reaction Cu(hfac)(cod)* → Cu(cyclo[CCH2CH2CHCHCH2CH2CH])(hfac)* + H* on Al/Cu-terminated θ-CuAl2(101), cod: 1,5-cyclooctadiene, hfac: hexafluoroacetylacetonate by harmonic transition-state theory on RPBE//rev-vdW-DF2 (remark: the surface itself rearranges; it probably has a faster way to split) => decadic logarithm of the forward rate coefficient in s⁻¹ at 200 °C -1.5, decadic logarithm of the forward rate coefficient in s⁻¹ at 300 °C 1.1, decadic logarithm of the forward rate coefficient in s⁻¹ at 400 °C 2.9, log10 of the backward rate constant in site⁻¹ s⁻¹ at 300 °C and unit coverages 5.3, log10 of the probability of reaction per surface impingement from the gas at 300 °C -16.0
the reaction Rh(cyclo[CCHCHCHCH])(C2H4)2* → Rh(C2H4)2* + cyclo[CCHCHCHCH]* on Al/Rh-terminated RhAl(110) by harmonic transition-state theory on RPBE//rev-vdW-DF2 (remark: an adsorbate's ring lies on the surface, and has nearly left its metal) => decadic logarithm of the forward rate coefficient in s⁻¹ at 200 °C 10.7, decadic logarithm of the forward rate coefficient in s⁻¹ at 300 °C 11.2, decadic logarithm of the forward rate coefficient in s⁻¹ at 400 °C 11.5
SiH3CH3* → SiH2CH3* + H* on the Si-terminated CoSi2(111) surface with 3.6 CO/nm² preadsorbed, in-plane cell area 1.12 nm² by harmonic transition-state theory on r2SCAN+rVV10//rev-vdW-DF2 (remark: the same calculation in rev-vdW-DF2 missed its lab check on clean surfaces' barriers) => decadic logarithm of the forward rate coefficient in s⁻¹ at 200 °C 7.3, decadic logarithm of the forward rate coefficient in s⁻¹ at 300 °C 8.2, decadic logarithm of the forward rate coefficient in s⁻¹ at 400 °C 8.8, log10 of the backward rate constant in site⁻¹ s⁻¹ at 300 °C and unit coverages 3.0
reaction Ir(Me-amd)(CO)2* → Ir(CH3NC(CH3)NCH2)(CO)2* + H* on Ir(111) precovered with 7.4 Si per nm², 1.61 nm² cell, Me-amd: N,N'-dimethylacetamidinate by harmonic transition-state theory on r2SCAN+rVV10//rev-vdW-DF2 (remark: the same calculation in rev-vdW-DF2 missed its lab check on clean surfaces' barriers; the surface itself rearranges; may be too fast, as any rise to the separated fragments isn't counted) => decadic logarithm of the forward rate coefficient in s⁻¹ at 200 °C 2.3, decadic logarithm of the forward rate coefficient in s⁻¹ at 300 °C 4.2, decadic logarithm of the forward rate coefficient in s⁻¹ at 400 °C 5.5, log10 of the probability of reaction per surface impingement from the gas at 300 °C 0.0
AlHBr* → AlBr* + H* over the clean Al-terminated D023-ZrAl3(110) surface by harmonic transition-state theory on rev-vdW-DF2 (remark: this method missed its lab check on barriers) => decadic logarithm of the forward rate coefficient in s⁻¹ at 200 °C 10.9, decadic logarithm of the forward rate coefficient in s⁻¹ at 300 °C 11.4, decadic logarithm of the forward rate coefficient in s⁻¹ at 400 °C 11.7, log10 of the backward rate constant in site⁻¹ s⁻¹ at 300 °C and unit coverages 11.9
H elimination from adsorbed Si2H6 to adsorbed SiH3SiH2 on Si-terminated PtSi(011) (lattice axes b < a < c) carrying 6.3 Cl/nm², in-plane cell area 1.58 nm² by harmonic transition-state theory on r2SCAN+rVV10//rev-vdW-DF2 (remark: the same calculation in rev-vdW-DF2 missed its lab check on clean surfaces' barriers) => decadic logarithm of the forward rate coefficient in s⁻¹ at 200 °C 5.6, decadic logarithm of the forward rate coefficient in s⁻¹ at 300 °C 6.5, decadic logarithm of the forward rate coefficient in s⁻¹ at 400 °C 7.2, log10 of the reactive sticking probability at 300 °C, assuming no blocking by the layer -6.7
CH2C(CH2)NH* → CH2C(CH2)N* + H* on Hf/N-terminated HfN(100) by harmonic transition-state theory on RPBE//rev-vdW-DF2 => decadic logarithm of the forward rate coefficient in s⁻¹ at 200 °C -2.6, decadic logarithm of the forward rate coefficient in s⁻¹ at 300 °C 0.1, decadic logarithm of the forward rate coefficient in s⁻¹ at 400 °C 2.1, log10 of the backward rate constant in site⁻¹ s⁻¹ at 300 °C and unit coverages 0.3
elementary step SiH4* → SiH3* + H* on the Si termination of TaSi2(10-12) at 7.9 nm⁻² Br precoverage, in-plane cell area 1.53 nm² by harmonic transition-state theory on RPBE//rev-vdW-DF2 (remark: the surface itself rearranges; it may split as it lands; the layer has a lower arrangement that the search missed; the layer rearranges into a higher form than its reference, and a lower one may exist; may include a further rebuilding of the surface; getting through the layer probably has a higher barrier; the reactant is unbound in this method, so this means little) => decadic logarithm of the forward rate coefficient in s⁻¹ at 200 °C -7.8, decadic logarithm of the forward rate coefficient in s⁻¹ at 300 °C -4.8, decadic logarithm of the forward rate coefficient in s⁻¹ at 400 °C -2.6
reaction Rh(C2H4)2(Cp)* → Rh(C2H4)2* + (Cp)* on Rh(111) precovered with 7.6 CO per nm², in-plane cell area 1.57 nm² by harmonic transition-state theory on RPBE//rev-vdW-DF2 (remark: DFT didn't follow the whole path; may be too fast, as any rise to the separated fragments isn't counted; the reactant is unbound in this method, so this means little) => decadic logarithm of the forward rate coefficient in s⁻¹ at 200 °C 6.6, decadic logarithm of the forward rate coefficient in s⁻¹ at 300 °C 7.6, decadic logarithm of the forward rate coefficient in s⁻¹ at 400 °C 8.3
the reaction Ru(acac)2(CO)2* → Ru(CH3C(O)CC(CH3)O)(acac)(CO)2* + H* on Al-terminated RuAl(100) precovered with 2.5 CH3 per nm², 1.61 nm² cell, acac: acetylacetonate by harmonic transition-state theory on optB88-vdW//rev-vdW-DF2 (remark: the same calculation in rev-vdW-DF2 missed its lab check on clean surfaces' barriers; the barrier may be far too high, as the path may not begin at the reactant's lowest pose; may be too fast, as any rise to the separated fragments isn't counted) => decadic logarithm of the forward rate coefficient in s⁻¹ at 200 °C -2.8, decadic logarithm of the forward rate coefficient in s⁻¹ at 300 °C 0.0, decadic logarithm of the forward rate coefficient in s⁻¹ at 400 °C 1.9
elementary step SiH4(ads) + Cl(ads) → SiH3(ads) + HCl(ads) on NiSi(111) (Ni/Si termination) precovered with 6.9 Cl atoms/nm², in-plane cell area 1.16 nm² by harmonic transition-state theory on r2SCAN+rVV10//rev-vdW-DF2 (remark: the same calculation in rev-vdW-DF2 missed its lab check on clean surfaces' barriers; the layer rearranges into a higher form than its reference, and a lower one may exist; the surface itself rearranges; DFT didn't follow the whole path) => log10 of the forward rate constant in s⁻¹ at 200 °C, per site at unit coverages -2.7, log10 of the forward rate constant in s⁻¹ at 300 °C, per site at unit coverages -0.2, log10 of the forward rate constant in s⁻¹ at 400 °C, per site at unit coverages 1.7
the reaction Al(CH3)F* → Al(CH3)* + F* on Al-terminated Ni2Al3(10-11) by harmonic transition-state theory on rev-vdW-DF2 (remark: this method missed its lab check on barriers) => decadic logarithm of the forward rate coefficient in s⁻¹ at 200 °C 9.3, decadic logarithm of the forward rate coefficient in s⁻¹ at 300 °C 10.0, decadic logarithm of the forward rate coefficient in s⁻¹ at 400 °C 10.5, log10 of the backward rate constant in site⁻¹ s⁻¹ at 300 °C and unit coverages 7.2
the reaction AlH3(N(CH3)3)* → AlH3* + N(CH3)3* on Ru(0001) precovered with 5.9 Cl per nm², 1.02 nm² cell by harmonic transition-state theory on RPBE//rev-vdW-DF2 (remark: the barrier may be too high, as the path starts above the reactants' lowest state; may be too fast, as any rise to the separated fragments isn't counted) => decadic logarithm of the forward rate coefficient in s⁻¹ at 200 °C -2.5, decadic logarithm of the forward rate coefficient in s⁻¹ at 300 °C 0.3, decadic logarithm of the forward rate coefficient in s⁻¹ at 400 °C 2.3, log10 of the reactive sticking probability at 300 °C, assuming no blocking by the layer -0.2
the reaction SiBrI* → SiBr* + I* on Si-terminated Mo5Si3(110) by harmonic transition-state theory on RPBE//rev-vdW-DF2 => decadic logarithm of the forward rate coefficient in s⁻¹ at 200 °C 9.0, decadic logarithm of the forward rate coefficient in s⁻¹ at 300 °C 9.6, decadic logarithm of the forward rate coefficient in s⁻¹ at 400 °C 10.0, log10 of the backward rate constant in site⁻¹ s⁻¹ at 300 °C and unit coverages 4.8
step MoF6* + SiH3* → MoF5* + SiH3F* on the Mo/Si-terminated (110) facet of tetragonal MoSi2 by harmonic transition-state theory on RPBE//rev-vdW-DF2 (remark: only an estimate, as no saddle converged) => log10 of the forward rate constant in s⁻¹ at 200 °C, per site at unit coverages 5.9, log10 of the forward rate constant in s⁻¹ at 300 °C, per site at unit coverages 7.1, log10 of the forward rate constant in s⁻¹ at 400 °C, per site at unit coverages 7.9, log10 of the backward rate constant in site⁻¹ s⁻¹ at 300 °C and unit coverages -6.7
cleavage of one I atom from adsorbed ScI2 to form ScI* and I* on the Sc/Si termination of ScSi(010) (axes chosen so that c < a < b) by harmonic transition-state theory on optB88-vdW//rev-vdW-DF2 (remark: the same calculation in rev-vdW-DF2 missed its lab check on barriers) => decadic logarithm of the forward rate coefficient in s⁻¹ at 200 °C 2.5, decadic logarithm of the forward rate coefficient in s⁻¹ at 300 °C 4.2, decadic logarithm of the forward rate coefficient in s⁻¹ at 400 °C 5.4, log10 of the backward rate constant in site⁻¹ s⁻¹ at 300 °C and unit coverages 9.5
reaction tmeda* → CH3N(CH2)CH2CH2N(CH3)CH3* + H* on Al-terminated NiAl(100), tmeda: tetramethylethylenediamine by harmonic transition-state theory on r2SCAN+rVV10//rev-vdW-DF2 (remark: the same calculation in rev-vdW-DF2 missed its lab check on barriers) => decadic logarithm of the forward rate coefficient in s⁻¹ at 200 °C 1.6, decadic logarithm of the forward rate coefficient in s⁻¹ at 300 °C 3.5, decadic logarithm of the forward rate coefficient in s⁻¹ at 400 °C 5.0, log10 of the backward rate constant in site⁻¹ s⁻¹ at 300 °C and unit coverages -3.8, log10 of the probability of reaction per surface impingement from the gas at 300 °C -0.3
transfer of SiCl3 from adsorbed cyclo[CH(SiCl3)CHCHCHCH] to the Si-terminated HfSi(210) surface (axes b < c < a) to leave adsorbed cyclopentadienyl by harmonic transition-state theory on r2SCAN+rVV10//rev-vdW-DF2 (remark: the same calculation in rev-vdW-DF2 missed its lab check on barriers) => decadic logarithm of the forward rate coefficient in s⁻¹ at 200 °C 5.4, decadic logarithm of the forward rate coefficient in s⁻¹ at 300 °C 6.6, decadic logarithm of the forward rate coefficient in s⁻¹ at 400 °C 7.5, log10 of the backward rate constant in site⁻¹ s⁻¹ at 300 °C and unit coverages -10.7, log10 of the probability of reaction per surface impingement from the gas at 300 °C -0.8
elementary step SiH2I2* → SiHI2* + H* on the Si termination of Mo3Si(110) at 5.9 nm⁻² I precoverage, in-plane cell area 1.35 nm² by harmonic transition-state theory on r2SCAN+rVV10//rev-vdW-DF2 (remark: the same calculation in rev-vdW-DF2 missed its lab check on clean surfaces' barriers; the layer rearranges into a higher form than its reference, and a lower one may exist) => decadic logarithm of the forward rate coefficient in s⁻¹ at 200 °C 0.4, decadic logarithm of the forward rate coefficient in s⁻¹ at 300 °C 2.4, decadic logarithm of the forward rate coefficient in s⁻¹ at 400 °C 3.9, log10 of the backward rate constant in site⁻¹ s⁻¹ at 300 °C and unit coverages 9.6
surface reaction Mo(NH3)P(PF3)2(ads) → Mo(NH3)P(PF3)(ads) + PF3(ads) on Mo/N-terminated β-Mo2N(001) by harmonic transition-state theory on optB88-vdW//rev-vdW-DF2 (remark: the same calculation in rev-vdW-DF2 missed its lab check on barriers; only an estimate, as no saddle converged) => decadic logarithm of the forward rate coefficient in s⁻¹ at 200 °C 1.6, decadic logarithm of the forward rate coefficient in s⁻¹ at 300 °C 3.7, decadic logarithm of the forward rate coefficient in s⁻¹ at 400 °C 5.1, log10 of the backward rate constant in site⁻¹ s⁻¹ at 300 °C and unit coverages 5.0
reaction Sc(MeCp)3* → Sc(MeCp)2* + (MeCp)* on Al/Sc-terminated Al3Sc(111) precovered with 6.9 H per nm², in-plane cell area 2.03 nm² by harmonic transition-state theory on optB88-vdW//rev-vdW-DF2 (remark: the same calculation in rev-vdW-DF2 missed its lab check on clean surfaces' barriers; the surface itself rearranges; the barrier may be too high, as the path starts above the reactants' lowest state; the search may have missed a lower arrangement of the layer; no saddle was found on the path; may be too fast, as any rise to the separated fragments isn't counted) => decadic logarithm of the forward rate coefficient in s⁻¹ at 200 °C 8.3, decadic logarithm of the forward rate coefficient in s⁻¹ at 300 °C 9.2, decadic logarithm of the forward rate coefficient in s⁻¹ at 400 °C 9.9
conversion of surface-bound Mo(N(CH3)2)4 into Mo(CH3NCH2)(N(CH3)2)3* and an adsorbed H atom on a (321) molybdenum surface with a coadsorbed CO layer of 6.6 per nm², in-plane cell area 1.67 nm² by harmonic transition-state theory on RPBE//rev-vdW-DF2 (remark: the layer rearranges into a higher form than its reference, and a lower one may exist; may be too fast, as any rise to the separated fragments isn't counted; the reactant is unbound in this method, so this means little) => decadic logarithm of the forward rate coefficient in s⁻¹ at 200 °C 6.8, decadic logarithm of the forward rate coefficient in s⁻¹ at 300 °C 7.9, decadic logarithm of the forward rate coefficient in s⁻¹ at 400 °C 8.7
elementary step *SiClOCH(CH3)2 → *SiOCH(CH3)2 + *Cl on the Si/Ti-terminated (131) facet of TiSi2 (C54 structure, a < b < c) by harmonic transition-state theory on r2SCAN+rVV10//rev-vdW-DF2 (remark: the same calculation in rev-vdW-DF2 missed its lab check on barriers; no saddle, and the path may rise further) => decadic logarithm of the forward rate coefficient in s⁻¹ at 200 °C 12.0, decadic logarithm of the forward rate coefficient in s⁻¹ at 300 °C 12.1, decadic logarithm of the forward rate coefficient in s⁻¹ at 400 °C 12.2, log10 of the backward rate constant in site⁻¹ s⁻¹ at 300 °C and unit coverages 7.9
CH2NH2* → CH2* + NH2* on Si/Ti-terminated Ti5Si3(0001) by harmonic transition-state theory on RPBE//rev-vdW-DF2 (remark: the program warned about an electronic state) => decadic logarithm of the forward rate coefficient in s⁻¹ at 200 °C 6.9, decadic logarithm of the forward rate coefficient in s⁻¹ at 300 °C 8.1, decadic logarithm of the forward rate coefficient in s⁻¹ at 400 °C 8.9, log10 of the backward rate constant in site⁻¹ s⁻¹ at 300 °C and unit coverages 0.6